Calculated properties

orthorhombic NiFe₃B₂ in Fmm2, -2% (001) biaxial strain / DFT (LDA) / mean atomic volume: 8 Å³ per atom